Calculated properties

B3LYP-D3(BJ) predicts that HF + CF₃COOH (T = 250 °C, p = 5000 Pa) (remark: the pressure is the additive's, beside 1,000 Pa of HF) has a nitride-surface TS energy for the helper-assisted pathway of -0.46 eV and a TS energy of the additive-assisted pathway on oxide of 0.26 eV.